DFT results

## tetragonal Zn₂SiTe₄ (space group I4̄2m)
r2SCAN meta-GGA results
shear modulus: 20 GPa
Young's modulus: 50 GPa